perovskite CaTiO3 with 1 Na for Ca and 1 F for O in 8 formula units, lowest arrangement found, stress-free, space group Pm, pseudocubic axes a ≤ b ≤ c / r²SCAN+rVV10 (remark: not checked against measurements; the perovskite cell's tilts and polarity may come from its cation order) / mean bond angle at the anions that join octahedra 154.1 degrees / largest deviation of a cell angle from 90° 0.9 degrees
perovskite CaTiO3 with 1 La for Ca and 1 Na for Ca in 8 formula units, lowest arrangement found, stress-free, space group Pm, pseudocubic axes a ≤ b ≤ c / r²SCAN+rVV10 (remark: not checked against measurements; the perovskite cell's tilts and polarity may come from its cation order) / mean bond angle at the anions that join octahedra 155.7 degrees / largest deviation of a cell angle from 90° 0.6 degrees